First-principles data

We ran LDA on Ba5P4(001) surface [Cmce, No. 64] (16.7 Å slab) and found that its ionization energy is 2.4 eV.
We ran TASK on Cs2BaI4(010) surface [C2/m, No. 12] (10.1 Å slab) and found that its ionization energy is 5.9 eV.
When the (11-20) surface of Mg2SeTe [R3m] (10.9 Å film) is calculated with TASK, the ionization energy is 6.1 eV.
We ran vdW-DF-C09 on a 2D sheet of germanium telluride [P3m1, No. 156] (thickness of 2 layers) (remark: doubtful) and found that its ionization energy is 4.9 eV.
When PdNiF6(11-20) surface [R-3, No. 148] (4.9 Å slab) is calculated with r²SCAN, the ionization energy is 9.1 eV.
When LuTlPo2(11-20) surface [R-3m, No. 166] (6.6 Å slab) is calculated with WC, the ionization energy is 4.0 eV.
When potassium hexabromoosmate(001) surface [C2/m, No. 12] (11.9 Å slab) is calculated with r²SCAN, the ionization energy is 5.3 eV.
When Cs2Cd2SPo2(010) surface [C2/m, No. 12] (4.7 Å slab) is calculated with BLYP, the ionization energy is 4.0 eV.
When a (010) slab of HgGa2Se2 (~9 Å thick ({11-20} of the parent hexagonal lattice), outermost Se replaced by Te) is calculated with TASK, the ionization energy is 4.9 eV.
We ran LDA on YCuS2(001) surface [P212121, No. 19] (6.2 Å slab) and found that its ionization energy is 5.7 eV.
We ran HSE06@PBE on a 2D sheet of Sb4Se3Te3 [Cm, No. 8] (1L) (remark: doubtful) and found that its ionization energy is 5.3 eV.
We ran HSE06 on Mg2Cd3S5(100) surface [Imm2, No. 44] (8.1 Å slab) and found that its ionization energy is 6.9 eV.
We ran TASK on AgAsO3(110) surface [C2/m, No. 12] (8.2 Å slab) and found that its ionization energy is 5.6 eV.
When cadmium telluride(010) surface [Pbca, No. 61] (9.2 Å slab) is calculated with PBEsol, the ionization energy is 5.4 eV. Measurements on CdTe (F-43m) find an ionisation energy of 5.8 eV.
We ran PBEsol on InGa4NAs4(11-20) surface [R3m, No. 160] (5.9 Å slab) and found that its ionization energy is 5.1 eV.
When bismuth pyrotitanate(110) surface [C2/m, No. 12] (11.2 Å slab) is calculated with vdW-DF3-opt2, the ionization energy is 6.4 eV.
When the (100) surface of Rb2PBr5 [I4mm] (19.3 Å film) is calculated with mBEEF, the ionization energy is 6.1 eV.
We ran r²SCAN on Zn2PAt(110) surface [I-42d, No. 122] (4.2 Å slab) and found that its ionization energy is 5.9 eV.
We ran r²SCAN on SiSn(001) surface [P4322, No. 95] (H-terminated 5.9 Å slab) and found that its ionization energy is 5.4 eV.
We ran PBEsol on Cd3SnSe4(100) surface [I-42m, No. 121] (15.6 Å slab) and found that its ionization energy is 4.9 eV.
We ran HISS on SrAg2Te2(11-20) surface [P-3m1, No. 164] (11.6 Å slab) and found that its ionization energy is 5.0 eV.
We ran HSE06 on the (110) surface of γ-CuI [F-43m] (10.5 Å film) and found that its ionization energy is 5.6 eV. When CuI (F-43m) is measured, the ionisation energy is 6 eV (photoemission threshold).
We ran HSE06 on CaHOF(100) surface [Pmn21, No. 31] (7.0 Å slab) and found that its ionization energy is 7.2 eV.
When Cd3Zn2Te5(010) surface [Cm, No. 8] (4.5 Å slab) is calculated with PBEsol, the ionization energy is 5.4 eV.